[GW (G0W0 from PBE)] ScYSi₂O₇ in C2, No. 5: calculated E_g = 7.57 eV
[PBEsol] Nb₅TaAs₂P₄ in Imm2, No. 44, -0.5% uniaxial strain along [001]: a-axis lattice constant = 3.343 Å, b = 3.376 Å, unit cell dimension c = 34.07 Å, density = 7.940 g cm⁻³, average nearest-neighbor distance = 2.528 Å, shortest Ta–X distance (X in the first shell) = 2.520 Å
[HSE06@PBE] ordered Ga₀.₇₅Al₀.₂₅N in P3m1, No. 156, +0.5% biaxial strain in the (10-10) plane: calculated E_g = 3.55 eV [lab value: Ga0.75Al0.25N (alloy, amorphous): optical gap 4.1 eV (film, from transmission cutoff near 300 nm, UV-visible transmission)]
[PET-OMat-S (machine-learned potential)] LuYO3 in P3m1, -1% uniaxial strain along [11-20]: cell volume per atom = 13.2 Å3/atom